Simulation summary

| formula | symmetry | system | functional | remark | result |
|---|---|---|---|---|---|
| monolayer boron phosphide on a polar monolayer of CuInP2Se6 | - | 2×2 on 1×1 cells, the polar layer strained to fit, the polar layer's dipole away from boron phosphide, which lies on its side without the Cu | HSE06 on r²SCAN+rVV10 geometries | not checked against measurements | VBM w.r.t. upper vacuum, at K (folded supercell zone) -5.461 eV; share of the VBM partial charge density in layer 1 from the bottom 4 %; share of the VBM partial charge density in layer 2 from the bottom 96 %; conduction band minimum at the supercell Γ point relative to the vacuum level above -4.275 eV; layer-projected weight of the conduction band minimum (CBM) on layer 1 from the bottom 97 %; layer-projected weight of the conduction band minimum (CBM) on layer 2 from the bottom 3 % |
| isolated Ag adatom on Mo(110) under 1.5% biaxial compressive strain | - | - | transition-state theory on PBEsol with r²SCAN+rVV10's prefactor | not checked against measurements | jump rate per path along the easiest diffusion direction at 25 °C 5.3e+08 s⁻¹; jump rate per path along the easiest diffusion direction at 100 °C 2.3e+09 s⁻¹; jump rate per path along the easiest diffusion direction at 250 °C 1.2e+10 s⁻¹; jump rate per path along the easiest diffusion direction at 400 °C 2.9e+10 s⁻¹ |
| amorphous SiO₂ with 2.1 OSiMe3 and 2.1 OH groups per nm² | - | recoil ejection of Si(OH)2 from the surface, Si(OH)₂ launched as a whole along the outward normal, its Si having 2 bonds to surface O and lying 4.83 Å below the outermost atom, 1.45 nm² surface cell, T = 0 K | r²SCAN molecular dynamics | not checked against measurements; may be off, as the trajectory didn't conserve energy well; a learned potential made the glass | estimated kinetic energy of outward center-of-mass motion of escaped SiO(OH)₂ for a recoil of 17.43 eV 0.31 eV |
| amorphous ZrO2 | - | one triplet O2 molecule, at one cell's bottleneck, in a ring of 4 Zr and 4 O atoms, centred 1.43 Å from the nearest atom of the undisturbed glass, closest contact O to O 2.07 Å | transition-state theory on r²SCAN+rVV10 | not checked against measurements; a learned potential made the glass; the search can miss sites where the gas takes an electron or reacts; for the intact gas, which may also react with the glass; the gas is partly an ion, which semilocal DFT favours; some of the gas's spin passes to the glass; a lower path may be missing; uncertain by an order of magnitude or more; a real film may be far more permeable | log_10 of the 25 °C dilute-gas permeability through that cell, expressed in mol s⁻¹ m⁻¹ Pa⁻¹ -78.8; log_10 of the 200 °C dilute-gas permeability through that cell, expressed in mol s⁻¹ m⁻¹ Pa⁻¹ -55.6; log_10 of the 400 °C dilute-gas permeability through that cell, expressed in mol s⁻¹ m⁻¹ Pa⁻¹ -43.9 |
| MoS₂ | - | lattice Mo atom given an initial recoil energy, 2H polytype, 6-fold S-coordinated, 150-atom supercell at 0 K, r2SCAN+rVV10 lattice constants, recoil along [-1 0.5 0.5 0.29], 24° from the nearest bond direction, impact parameter 1.0 Å to the S atom 2.2 Å ahead, single trajectory at a 20.6 eV recoil | r²SCAN molecular dynamics | - | ΔE_pot at 67.62 fs (relative to the pristine crystal) 15.27 eV; ΔE_pot at 102.42 fs (relative to the pristine crystal) 15.67 eV; ΔE_pot at 152.73 fs (relative to the pristine crystal) 15.83 eV; ΔE_pot at 228.21 fs (relative to the pristine crystal) 13.90 eV; ΔE_pot at 339.54 fs (relative to the pristine crystal) 14.04 eV; ΔE_pot at 509.41 fs (relative to the pristine crystal) 12.26 eV |
| 4H-SiC | P63mc | Ni on Si's site, 4H polytype, hexagonal (h) Si site, charge -2, 2 unpaired electrons, no free-carrier scattering, 1e20 defects/cm³ | HSE06 (partly with r²SCAN force constants) + T-matrix and Boltzmann transport | the same calculation in r2SCAN missed its lab check on dopants that give free carriers; the defect's scattering is probably a little low; leaves out scattering by the defect's spin or reorientation; from a small supercell, whose images affect the defect strongly | mean inverse phonon lifetime at 2 THz from defect-induced force-constant changes alone 0.60 ns⁻¹; mean inverse phonon lifetime at 3 THz from defect-induced force-constant changes alone 3.6 ns⁻¹; mean inverse phonon lifetime at 4 THz from defect-induced force-constant changes alone 16 ns⁻¹; mean inverse phonon lifetime at 6 THz from defect-induced force-constant changes alone 190 ns⁻¹; mean inverse phonon lifetime at 8 THz from defect-induced force-constant changes alone 150 ns⁻¹; mean inverse phonon lifetime at 12 THz from defect-induced force-constant changes alone 86 ns⁻¹ |
| zirconium adatom on niobium (110) | - | - | RPBE | the same calculation in r2SCAN+rVV10 missed its lab check on metal adatoms | energy change on adsorbing an isolated atom on the surface (negative if bound) -4.976 eV |
| pristine (110) face of NiAl | - | ordered monolayer of the phosphonic acid C7H9O3P (R-PO(OH)2 → RPO3H* + ½ H2, R = benzyl), areal density 3.46 nm⁻², 2-molecule supercell | rev-vdW-DF2 | this kind of calculation missed its lab check | z_max(molecules) − z_max(uncoated surface), excluding H atoms 7.2 Å |
| distorted form of the adsorbate-free c-TaN(100) surface | - | C atom (bonded to H and 2 C, and to Ta of the surface; C-C 1.47 to 1.57 Å, C-surface Ta 2.28 Å) of intact adsorbed MgCp2, coverage 0.65 × 10¹⁴ cm⁻² | r²SCAN ΔSCF on r²SCAN+rVV10 geometries | not checked against measurements; the thin slab distorts; the surface is metastable, as it has a lower form; partly dissociated, with a bond stretched by over 18%; the slab is probably too thin, so it may be 0.4 eV off | core-level C 1s binding-energy shift (relative to C bonded to H, 2 C and Mg in gaseous MgCp2, after adding the adsorbate-free surface's work function) -2.71 eV; initial-state part of the C 1s shift (relative to C bonded to H, 2 C and Mg in gaseous MgCp2, after adding the adsorbate-free surface's work function) -0.24 eV; final-state (screening) part of the C 1s shift (relative to C bonded to H, 2 C and Mg in gaseous MgCp2, after adding the adsorbate-free surface's work function) -2.47 eV |
| gas-phase dissociative ionization e⁻ + Zr(NMe2)3(OSiH3) → Zr(NMe2)2(OSiH3)⁺ + NMe2 + 2 e⁻ | - | - | PBE0-D3(BJ)//ωB97X-D3(BJ) | not checked against measurements | minimum energy thermochemically required for the reaction at 0 K 9.22 eV |
| hydrogenated amorphous SiCN with 21 atomic percent hydrogen (simulated as Si₄₆N₃₂C₂₆H₂₈) | - | reaction Si-H + H2 → Si-H + H2 of one molecule with one Si-H bond, one typical bond, r(Si–H) = 1.49 Å, CN(attacked Si) = 1 H + 1 N + 2 C, CN(leaving H) = 1 Si | r²SCAN+rVV10 | the glass is a bond-switching model; this glass's gap and easiest reactions may be those of defects; an exchange, so it measures only a rearrangement of the glass | ΔE_ZPE for the reaction of the free gas with the empty glass, with the by-product removed to the gas phase 0.00 eV |
| a-InGaZnO (In:Ga:Zn = 5:1:3) | - | H atom (neighbours In at 1.84 Å (which has 4 O), In at 1.94 Å (5 O); nearest O at 2.70 and 2.71 Å; H at 2.29 Å) at an O vacancy holding two H (charge 0; as two H on metals; the missing O was bonded to 2 In and 2 Zn; nearest metals In at 2.1 Å, Zn at 2.3 Å, In at 2.4 Å, Zn at 2.6 Å and Zn at 3.7 Å) | DFT (r2SCAN) | such values missed their lab check, which had only other elements; a learned potential made the glass | ²H quadrupolar coupling constant (C_Q) 0.063 MHz; quadrupolar asymmetry parameter η_Q 0.16 |
| cubic InP | No. 216 | Li interstitial at the (111) coherent twin boundary, twinned by rotation, not reflection, net charge +1 | r²SCAN (VASP) | not checked against measurements; uncertain by about 0.005 eV from the potential step across the fault | minimum segregation energy over sites in the planar fault, for the side of the polar fault on which the defect has the lower energy, negative if bound to the fault 0.006 eV; dopant segregation energy at the most favorable site near the fault, taken from the side of the polar fault with the lower dopant energy, negative values meaning segregation is favored -0.004 eV |
| solid Hf(C8H16NO)4 (C8H16NO has SMILES CC(C)N=C([O-])C(C)(C)C) | - | molecular crystal, space group Cc, 2 formula units per primitive cell, hypothetical packing copied from the Zr analogue | rev-vdW-DF2 | - | density 1.389 g/cc; unique-axis cell parameter 14.969 Å; lowest zone-center optical phonon frequency 20 1/cm |
| bare C54-TiSi2(001) | - | F atom (bonded to C, and to Ti of the surface) of intact adsorbed CH3F, coverage 0.64 per nm² | PBEsol ΔSCF on r²SCAN+rVV10 geometries | not checked against measurements; the thin slab distorts; the surface is metastable, as it has a lower form | BE(F 1s) + Φ(adsorbate-free surface) − BE(F 1s, F bonded to C in CH₃F gas) -1.47 eV |
| cubic SrF₂ | No. 225 | cubic fluorite phase, [100] tensile loading, zero lateral and shear stresses | DFT (PBEsol) | past the first instability in r2SCAN | true stress in tension at 17.5% strain 17.3 GPa; true stress in tension at 20% strain 19.6 GPa; true stress in tension at 22.5% strain 21.9 GPa; true stress in tension at 25% strain 23.9 GPa; true stress in tension at 27.5% strain 25.9 GPa; true stress in tension at 30% strain 27.7 GPa |